DFT results

With SevenNet-l3i5 (machine-learned potential), we obtain for Bi2AuPd [P-3m1, #164] (at 2 GPa) an elastic tensor component C44 of 16.50 GPa, a Poisson's ratio from the Hill-averaged bulk and shear moduli of 0.434, a polycrystalline longitudinal sound velocity of 2.814 km/s, a vt (polycrystal) of 0.962 km/s and a Debye temperature from elastic constants of 112.4 K.
With SevenNet-0 (machine-learned potential), we obtain for B8N2AsP3Sb2 [C2, #5] a bulk elastic modulus of 112 GPa.